Computed values

Q: What does HSE06 on r2SCAN geometries give for an O atom (bonded to 3 In and 1 Ga; 3.32 Å from the defect) at an O vacancy holding two H (charge +2; as one H on metal and a hydroxyl; the missing O was bonded to 2 In and 2 Ga; nearest metals Ga at 2.0 Å, In at 2.3 Å, Ga at 2.3 Å, In at 3.0 Å and In at 3.3 Å) in amorphous In-Ga oxide (In:Ga = 1:1) (remark: such values missed their lab check; a learned potential made the glass)?
A: The ¹⁷O quadrupolar coupling constant C_Q is 4.42 MHz.

Task: estimate the RPBE on rescaled r2SCAN geometries result for the V_Al–Cl complex in AlTi in P4/mmm, No. 123 (Cl next to 4 Ti and 4 Al, including the vacancy's formation, Cl taken from Cl2 gas, removed Al referred to the pure element) (remark: not checked against measurements; run without spin, though r2SCAN would give the crystal moments).
Answer: E$_{sol}$ (no ZPE) 1.78 eV and energy of solution corrected for zero-point vibrations using r2SCAN frequencies 1.81 eV

Task: estimate the HSE06 + one-dimensional multiphonon theory result for H$_\text{i}$–C$_\text{O}$ in α-Al$_{2}$O$_{3}$ in R$\bar{3}$c, No. 167 (net spin 0 μB at charge +1 and 1 μB at charge 0) (remark: a lower electronic state was found; one vibration describes it poorly; depends on where the coupling is taken; such values missed their lab check badly, and real capture can be far faster).
Answer: direct multiphonon-emission cross section for valence-band hole capture at 300 K, q = 0 2.1e-16 cm², direct multiphonon-emission cross section for valence-band hole capture at 150 K, q = 0 2.7e-16 cm², direct multiphonon-emission cross section for valence-band hole capture at 450 K, q = 0 2.1e-16 cm², hole capture coefficient C$_{p}$ at 300 K by direct multiphonon capture, initial charge state 0 1.7e-09 cm³/s and E$_{a}$(σ$_{p}$) near 300 K, q = 0 before capture 0.00 eV

Q: What does rev-vdW-DF2//r2SCAN+rVV10 give for the reaction O-H* + MoO2Cl2 → O-MoO2Cl* + HCl (first ligand exchange) on hydroxylated anatase TiO2(001), with 4.7 terminal OH per nm² (1.28 nm² cell) (remark: r2SCAN+rVV10 missed its lab check on barriers; a more strongly bound state lies off this path; the path ends above the lowest product, and the step's own rise may be far lower)?
A: The ΔE‡_overall, largest rise from any state to a subsequent one, desorption step included is 0.68 eV.

Task: estimate the HSE06 (relaxed in HSE06) + transition-state theory with r2SCAN prefactors result for missing oxygen atom in amorphous In-Zn oxide with an In-to-Zn atomic ratio of 1:3 (153-atom sample no. 1) (remark: a learned potential made the glass; not checked against measurements; corrected for the glass's own relaxation).
Answer: activation energy of the defect's diffusivity at charge +2, 100 to 400 °C 1.44 eV and base-10 logarithm of the diffusivity prefactor D$_{0}$ in cm²/s in the +2 charge state, 100–400 °C -1.3

Q: What does r2SCAN+rVV10 give for the band of the bend of CH bonded to two C and two Ru (one mode per cell) at the reacting site after the step RuCp2 → C10H9Ru* + H* (RuCp2 dissociates at a C-H bond of a ring) on O/Ru(0001) at θ = 1/4 ML, hcp hollow sites, (2×2) (1.0 nm² cell) (remark: such values missed their lab check in r2SCAN+rVV10; the product may have lower forms)?
A: The harmonic normal-mode frequency is 741 cm^-1.

Task: estimate the HSE06 result for the point defect Rh$_\text{In}$ in bixbyite In$_{2}$O$_{3}$ in Ia$\bar{3}$, No. 206 (charge +1, spin 1/2, on the In site with 6 O at a mean 2.18 Å, about Ci symmetry, nucleus: O with 1 Rh at 2.00 Å and 3 In at 2.21 to 2.28 Å, 2.0 Å from the atom with the most spin, mean of 2 alike).
Answer: isotropic hyperfine parameter a for ¹⁷O -2.00 MHz, ¹⁷O anisotropic hfi parameter (A∥ − a)/2 -6.99 MHz, C$_{Q}$(¹⁷O) -4.54 MHz, asymmetry parameter of the electric-field-gradient (EFG) tensor 0.64, spin density integrated over the atom's Voronoi cell 0.034 electrons and p-projected spin magnetization within the atom's PAW sphere 0.022 electrons

Q: What does r2SCAN ΔSCF on r2SCAN+rVV10 geometries give for a C atom (in C2H6In; bonded to 3 H and In; one of 2 alike) of the adsorbed product of the step InMe3 → InMe2* + Me* on uncovered (110) face of tungsten (coverage 0.88 per nm²) (remark: its lab check passed, but had no case like this; the product may have lower forms)?
A: The C 1s BE (vs. E$_{F}$, one-point calibration to experiment) is 282.93 eV.

Task: estimate the B3LYP-D4/C-PCM with no outer waters result for aqueous [Co(C6H18N4)(H2O)2]²⁺ (octahedral, quartet, ligand bound by 4 amine N; ligand, in any protonation state: triethylenetetramine).
Answer: O–H distance for the bond involving the most positive hydrogen atom 0.970 angstrom, zero-point vibrational energy (ZPVE) 828.9 kJ/mol and co-ordination number of the cobalt centre 6

Task: estimate the r2SCAN+rVV10 result for Hf$_{0.5}$Zr$_{0.5}$O$_{2}$:Sr (Pca2₁, 6.25% cation-site substitution, 3.12% of O sites vacant for charge balance) ((111) film at 0% biaxial strain, one quasi-random Hf15Zr15Sr2O62 cell, uniform polarization reversal through the tetragonal structure) (remark: not checked against measurements; the tetragonal structure is distorted; the reversed state isn't stable).
Answer: activation energy to reach the tetragonal phase 36.2 meV per formula unit

Task: estimate the harmonic transition-state theory on r2SCAN+rVV10//rev-vdW-DF2 result for the reaction Rh(cyclo[CCHCHCHCH])(C2H4)2* → Rh(C2H4)2* + cyclo[CCHCHCHCH]* on Rh(100) (remark: the same calculation in rev-vdW-DF2 missed its lab check on barriers; the saddle has no imaginary mode on a rigid slab).
Answer: log10 of the reverse rate coefficient in s⁻¹ per surface site at 300 °C, for unit coverages of the reacting species 8.8

Task: estimate the r2SCAN+rVV10 result for Cl at the Se position paired with a vacancy of Se across the layer in a free-standing 2H-MoSe$_{2}$ monolayer (remark: not checked against measurements).
Answer: E$_{f}$(q = 0), Cl$_{2}$ gas and solid Se references 2.85 eV

Q: What does rev-vdW-DF2//r2SCAN+rVV10 give for the reaction Sb(CH3)3(g) → Sb(CH3)2* + CH3* (dissociative adsorption) at the two atoms of one dimer (bare Ge and bare Ge) on H-terminated Ge(001)-(2×1) except at the reaction site (2.56 nm² cell) (remark: r2SCAN+rVV10 missed its lab check on barriers; one fragment hasn't reached its own site; other bonds change too)?
A: The activation energy of the reverse reaction is 1.87 eV.

Task: estimate the RPBE on r2SCAN geometries result for Nb in solid solution in WN in Pm$\bar{3}$m, No. 221 (rich limits set by the pure elements or spontaneous vacancies, ignoring other compounds) (remark: not checked against measurements; this route is in doubt).
Answer: W-rich equilibrium activation enthalpy of interstitial diffusion, with its most stable site as the zero of energy 6.83 eV and N-rich equilibrium activation enthalpy of interstitial diffusion, with its most stable site as the zero of energy 7.30 eV

Task: estimate the LAK on r2SCAN geometries result for a Ga atom (neighbours O at 1.81, 1.84 and 1.93 Å; H at 1.60 Å; nearest metal Ga at 3.05 Å; 1.6 Å from the defect) at an O vacancy holding two H (charge +2; as one H on metal and a hydroxyl; the missing O was bonded to 1 In, 1 Ga and 1 Zn; nearest metals Ga at 1.7 Å, In at 2.3 Å, Zn at 2.4 Å, In at 3.3 Å and Zn at 3.4 Å) in amorphous InGaZnO_x (In/Ga/Zn molar ratio 2/1/2) (remark: such values missed their lab check; a learned potential made the glass).
Answer: ⁷¹Ga quadrupole coupling constant (C_Q) 23.2 MHz and EFG tensor asymmetry 0.78

Task: estimate the harmonic transition-state theory on RPBE//rev-vdW-DF2 result for the reaction Ir(acac)(CO)2* → Ir(CH3C(O)CC(CH3)O)(CO)2* + H* on Ir(111) precovered with 5.6 NH per nm² (1.61 nm² cell, acac: acetylacetonate) (remark: the layer has a lower arrangement that the search missed; the barrier may be far too high, as the path may not begin at the reactant's lowest pose; the layer rearranges into a higher form than its reference, and a lower one may exist; the search may have missed a lower arrangement of the layer; may be too fast, as any rise to the separated fragments isn't counted).
Answer: log10 k$_{f}$(200 °C) in s⁻¹ -5.8, log10 k$_{f}$(300 °C) in s⁻¹ -2.6, log10 k$_{f}$(400 °C) in s⁻¹ -0.3 and log10 of the reactive sticking coefficient at 300 °C, neglecting site blocking by the layer -21.6